Q: What does r2SCAN on HSE06 geometries give for the vacancy-Ag pair (V_Zn–Ag_Zn) in wurtzite zinc oxide (charge -2, spin 1/2, about Cs symmetry, nucleus: O with 4 Zn at 1.95 to 1.98 Å, 4.75 Å from the atom with the most spin, mean of 2 alike)?
A: The eQV_zz/h at the ¹⁷O nucleus is 0.51 MHz and the atomic spin population (Voronoi partitioning) is 0.009 electrons.

Task: estimate the PBEsol on r2SCAN geometries result for Ta diffusing by the vacancy mechanism in Nb₄N₃ in I4/mmm (Nb-site substitutional–vacancy pair, vacancy also on the Nb site) (remark: the same calculation in r2SCAN missed its lab check).
Answer: activation energy for diffusion with a frozen-in vacancy concentration 3.37 eV

Q: What does r2SCAN give for MgF₂ (magnesium fluoride) in P4₂/mnm (rutile-type structure, uniaxial tension along [100], other stresses relaxed) (remark: on a coarse k-mesh that may miss the band edges)?
A: The band gap at the r2SCAN maximum stress is 6.98 eV.

Q: What does rev-vdW-DF2//r2SCAN+rVV10 give for the etch step (*O)SiF3 + Cl2(g) → *OCl + SiClF3(g) (Cl2 breaking the last Si-O back bond; once the site has reacted with 1 HF) on F-covered α-quartz SiO₂(0001) at 9.7 F nm⁻² (simulation cell with a 1.44 nm² cross-section parallel to the surface) (remark: r2SCAN+rVV10 missed its lab check on barriers; a lower path may exist)?
A: The Ea from the adsorbed state is 2.54 eV, the transition-state energy relative to the separated reactants is 2.36 eV, the barrier for the reverse step, starting from the adsorbed products is 1.15 eV and the overall energy barrier, desorption included (largest energy rise from any state to any later state) is 2.54 eV.

Task: estimate the ωB97M-V/C-PCM//B3LYP-D4 result for splitting of Si(CH₃)(OH)₂–CH₃ (a cluster mimicking low-k organosilica) at the Si–C bond by HF under aqueous conditions (dissociative route in 1 M etchant with 3 extra explicit solvent waters) (remark: this method missed its lab check).
Answer: ΔG‡(25 °C, largest rise from reactants or any earlier minimum) 168.7 kJ mol⁻¹ and base-10 logarithm of the per-bond Eyring rate in s⁻¹ at 25 °C and an etchant concentration of 1 mol L⁻¹ -16.8

Task: estimate the LDA on rescaled PBEsol geometries result for the surface step with line direction [11̄0] on the (110) plane of Cu (copper) in Fm3̄m (no reconstruction, monolayer-high) (remark: not checked against measurements; not converged with the slab's thickness or the k-mesh; not resolved from the numerical error).
Answer: step-step interaction coefficient A (energy per unit length A/w², terrace width w) 80 meV Å

Q: What does ωB97M-V//r2SCAN+rVV10 give for F₂ on hydroxylated monoclinic HfO₂(001) with 7.6 bridging OH per nm² (intact molecule, surface coverage 0.95 nm^-2) (remark: not checked against measurements; at best metastable, as a reacted form is lower in r2SCAN+rVV10)?
A: The adsorption energy, negative when adsorption is favourable is 0.02 eV.

Q: What does optB88-vdW//rev-vdW-DF2 give for C–SiH₂ bond scission in cyclo[C(CH₃)(SiH₂)CHCHCHCH]* giving (MeCp)* + SiH₂* on Si-terminated HfSi(210) (lattice axes b < c < a) (remark: not checked against measurements)?
A: The reaction energy at infinite separation of the adsorbed species is -0.92 eV.

Task: estimate the rev-vdW-DF2//r2SCAN+rVV10 result for the reaction Hf* + 4 F* + 3 Ga(NMe2)3(g) → Hf vacancy + HfF(NMe2)3(g) + 3 GaF(NMe2)2(g) at a top Hf atom (originally bonded to 6 F; already out on the surface, 6.3 Å from its lattice site) on fluorinated m-HfO₂(1̄11) with 18.3 F/nm² (reconstructed surface, 1.31 nm² cell) (remark: r2SCAN+rVV10 missed its lab check on which materials etch; the last uptake includes an O atom's return to its site; the surface has many rebuilt forms, and lower ones may exist; the surface is metastable, as it has a lower form).
Answer: overall reaction energy per removed atom 3.24 eV

Q: What does ωB97M-V/SMD//B3LYP-D4 give for the NH₃-aided breaking of the Si-H bond of Si(OH)₃-H by H2O under aqueous conditions (3 additional explicit H₂O, etchant at 1 mol L⁻¹, associative reaction path) (remark: this method missed its lab check)?
A: The Eel(product complex) − Eel(separated reactants) is -108.6 kJ mol⁻¹.

Task: estimate the r2SCAN result for an O atom (bonded to 3 Ga; 3.63 Å from the defect) (the higher in coupling of 2 such) at an O vacancy (charge +2; the missing O was bonded to 3 Ga; nearest metals Ga at 1.7 Å, Ga at 2.1 Å, Ga at 2.8 Å, Ga at 3.1 Å and Ga at 3.6 Å) in a-Ga₂O₃ (remark: such values missed their lab check; a learned potential made the glass; includes a lasting rearrangement of the glass).
Answer: ¹⁷O QCC (C_Q) 6.39 MHz and electric-field-gradient (EFG) asymmetry η 0.21

Task: estimate the r2SCAN+rVV10 result for a surface Ta atom (bonded to 5 N, and to Cl and Mo of the adsorbate; 0.4 Å below the adsorbate-free surface's top heavy atom; one of 2 alike) beside intact adsorbed MoCl5 on distorted form of the adsorbate-free c-TaN(100) surface (0.65 nm⁻² coverage) (remark: the thin slab distorts; the surface is metastable, as it has a lower form; may be in another magnetic state).
Answer: minimum Ta–N bond length 2.22 Å, Ta-N bond length (max) 2.34 Å, d(Ta–Cl_ads) 2.41 Å and d(Ta–Mo_ads) 2.76 Å

Q: What does harmonic transition-state theory on RPBE//rev-vdW-DF2 give for the reaction Ru(CH2CHCH2)2(cod)* → Ru(CH2CHCH2)(cod)* + CH2CHCH2* on Ru(0001) precovered with 10.1 H per nm² (1.59 nm² cell, cod: 1,5-cyclooctadiene) (remark: the search may have missed a lower arrangement of the layer; may be too fast, as any rise to the separated fragments isn't counted; the reactant is unbound in this method, so this means little)?
A: The log10 of the forward rate constant in s⁻¹ at 200 °C is 7.4, the log10 of the forward rate constant in s⁻¹ at 300 °C is 8.3 and the log10 of the forward rate constant in s⁻¹ at 400 °C is 9.0.

Task: estimate the r2SCAN result for the Si-N pair (Si_B–N_B) in hexagonal boron nitride (at the measured lattice, charge +1, atom: N with 3 N at 1.46 to 1.49 Å, part of the defect).
Answer: ground-state partial charge on nitrogen from Bader analysis 0.02 e and change in N Bader charge relative to the perfect crystal 2.24 e

Q: What does r2SCAN give for a Zn atom (bonded to 4 O; 3.94 Å from the defect) at interstitial H (charge +1; as a hydroxyl; nearest metals Zn at 2.2 Å, Zn at 2.5 Å, In at 2.6 Å, In at 2.6 Å and In at 2.8 Å) in amorphous In-Zn oxide (In:Zn = 1:2) (remark: such values missed their lab check; a learned potential made the glass)?
A: The nuclear quadrupole coupling constant C_Q of ⁶⁷Zn is 13.9 MHz and the electric-field-gradient (EFG) asymmetry η is 0.76.

Task: estimate the r2SCAN result for an O atom (bonded to 2 In and 2 Zn; 3.16 Å from the defect) at an O vacancy with one H 3.7 Å away (charge -1; as H on metal; the missing O was bonded to 3 In; the metals nearest to the vacant site are In at 1.9 Å, In at 2.0 Å, In at 2.4 Å, In at 2.7 Å and Zn at 4.0 Å) in amorphous In-Zn oxide (In:Zn = 5:1) (remark: not checked against measurements; a learned potential made the glass; the structure isn't a minimum in HSE06; it may ionize in a larger cell; metals trap two of the electrons, and in HSE06 such forms are almost never as stable as charge +1; without the cell's charged background, about 0.2 eV higher per unit of positive charge; with the core hole its sign may differ).
Answer: initial-state contribution to the O 1s binding energy shift from the average over O atoms in the defect-free film 0.15 eV and ΔEB(O 1s, initial state) with respect to the same site in the defect-free cell -0.06 eV